{"formula": "niobium tin selenide (NbSn₂Se₆)", "sg": "#12", "case": "constrained to the NbSn₂S₆ lattice", "xc": "TM", "computed Eg [eV]": 0.00}
{"formula": "Ti3Sn", "sg": "Pm-3m", "case": "-1.6% biaxial strain in the (001) plane", "xc": "HSE12s", "computed Eg [eV]": 0.00}